The (100) surface of Sr11Ta3O18 in C2/c was studied in PET-MAD, where its MLIP molecular adsorption energy of CH4 (MLIP-relaxed structures) equals -0.55 eV.